Computed values

Calculations on Li on Ga's site next to Mn on Ga's site in wurtzite GaN (space group P63mc) (charge 0, spin 1, about Cs symmetry, nucleus: Ga with 4 N at 1.92 to 2.03 Å, 3.19 Å from the atom with the most spin, mean of 2 alike) with DFT-HSE06 (remark: the isotropic part lacks core polarization) yield an isotropic ⁶⁹Ga hyperfine coupling a of 26.4 MHz and an axial ⁶⁹Ga hyperfine coupling b (A∥ = a + 2b) of 1.88 MHz.
Calculations on molybdenum replacing gallium (Mo_Ga) in beta-Ga2O3 (space group C2/m) (charge 0, spin 3/2, on the Ga site with 6 O at a mean 2.00 Å, about Cs symmetry, nucleus: Ga with 6 O at 1.93 to 2.08 Å, 3.09 Å from the atom with the most spin, mean of 2 alike) with r2SCAN on HSE06 geometries (remark: the isotropic part lacks core polarization; in a test radical the isotropic part was over 25% off the all-electron value) yield an isotropic ⁶⁹Ga hyperfine coupling a of 60.4 MHz and an axial ⁶⁹Ga hyperfine coupling b (A∥ = a + 2b) of 0.81 MHz.
Calculations on vanadium replacing gallium in zinc blende GaAs (space group F-43m) (charge 0, spin 1, about Td symmetry, nucleus: Ga with 4 As at 2.45 to 2.46 Å, 4.02 Å from the atom with the most spin, mean of 12 alike) with DD-PBE0 on HSE06 geometries (remark: the isotropic part lacks core polarization) yield an isotropic ⁶⁹Ga hyperfine coupling a of 32.1 MHz and an axial ⁶⁹Ga hyperfine coupling b (A∥ = a + 2b) of 0.91 MHz.
Calculations on the gallium-gallium pair (Ga_Si–Ga_Si) in low quartz (SiO2) (charge -1, spin 1/2, about C1 symmetry, nucleus: Ga with 4 O at 1.78 to 1.90 Å, part of the defect, 1.9 Å from the atom with the most spin) with r2SCAN on HSE06 geometries (remark: the isotropic part lacks core polarization; in a test radical the isotropic part was over 25% off the all-electron value) yield an isotropic ⁶⁹Ga hyperfine coupling a of -87.2 MHz and an axial ⁶⁹Ga hyperfine coupling b (A∥ = a + 2b) of 1.87 MHz.
Calculations on the gallium-boron pair (Ga_Si–B_Si) in 4H-SiC (4H polytype, charge -1, spin 1/2, on the hexagonal site of Si and the hexagonal site of Si, about C1 symmetry, nucleus: Ga with 4 C at 1.98 to 2.15 Å, part of the defect, 2.15 Å from the atom with the most spin) with DD-PBE0 on HSE06 geometries (remark: the isotropic part lacks core polarization) yield an isotropic ⁶⁹Ga hyperfine coupling a of -107 MHz and an axial ⁶⁹Ga hyperfine coupling b (A∥ = a + 2b) of 38.2 MHz.
With DFT-HSE06, we obtain for a gallium-on-phosphorus antisite (Ga_P) in cubic GaP (charge +1, spin 3/2, about Td symmetry, nucleus: Ga with 3 P at 2.34 Å and 1 Ga at 2.54 Å, 2.54 Å from the atom with the most spin, mean of 4 alike) (remark: the ground state is unsure; the isotropic part lacks core polarization) an isotropic ⁶⁹Ga hyperfine coupling a of 64.9 MHz and an axial ⁶⁹Ga hyperfine coupling b (A∥ = a + 2b) of 23.7 MHz.
With r2SCAN on HSE06 geometries, we obtain for the titanium-gallium pair (Ti_Mg–Ga_Mg) in periclase (MgO) (charge -1, spin 1, about C2v symmetry, nucleus: Ga with 6 O at 2.18 to 2.43 Å, part of the defect, 2.74 Å from the atom with the most spin) (remark: the isotropic part lacks core polarization; in a test radical the isotropic part was over 25% off the all-electron value) an isotropic ⁶⁹Ga hyperfine coupling a of -475 MHz and an axial ⁶⁹Ga hyperfine coupling b (A∥ = a + 2b) of 2.37 MHz.
Calculations on the magnesium-gallium pair (Mg_Al–Ga_Al) in sapphire (Al2O3) (charge +1, spin 1, about C1 symmetry, nucleus: Ga with 6 O at 1.90 to 2.06 Å, part of the defect, 4.86 Å from the atom with the most spin) with r2SCAN on HSE06 geometries (remark: the isotropic part lacks core polarization; in a test radical the isotropic part was over 25% off the all-electron value) yield an isotropic ⁶⁹Ga hyperfine coupling a of -12.2 MHz and an axial ⁶⁹Ga hyperfine coupling b (A∥ = a + 2b) of 0.79 MHz.